According to LAK on r2SCAN geometries, a Ga atom (bonded to 4 O; 3.77 Å from the defect) at interstitial H (charge +1; as a hydroxyl; nearest metals Zn at 2.3 Å, In at 2.6 Å, Ga at 2.8 Å, Zn at 2.9 Å and Ga at 2.9 Å) in amorphous multicomponent oxide with In, Ga and Zn cations in a mole ratio of 1:3:2 (remark: such values missed their lab check; a learned potential made the glass; includes a lasting rearrangement of the glass) has a nuclear quadrupole coupling constant C_Q of ⁷¹Ga of -8.8 MHz.